DFT results

- Cu2 S2 Si1 Te1 [Imm2]: r2SCAN+rVV10 calculated electronic band gap 0.84 eV